DFT results

Task: estimate the PBEsol result for monoclinic PdPt3Ge4 (space group Pm).
Answer: electronic density of states near the Fermi level (within about 0.4 eV) 0.271 states/eV per atom and mixing energy relative to PtGe and PdGe in the Pnma structure -7.784 meV per atom

Task: estimate the PBEsol result for cubic WCo2 (space group Fd-3m).
Answer: electronic density of states near the Fermi level (within about 0.4 eV) 1.562 states/eV per atom, near-EF spin polarization -5.22 % and highest spin magnetic moment among all atomic sites 0.157 μB

Q: What does PBEsol give for a neutral Sn(Cu) center in C15b MgCu4Sn (24-atom host supercell)?
A: The electronic density of states near the Fermi level (within about 0.4 eV) is 0.234 states/eV per atom.

Task: estimate the PBE result for cubic Zr3NbN4 (space group Pm-3m).
Answer: electronic density of states near the Fermi level (within about 0.4 eV) 0.410 states/eV per atom and mixing energy relative to ZrN and NbN in the Fm-3m structure 6.155 meV per atom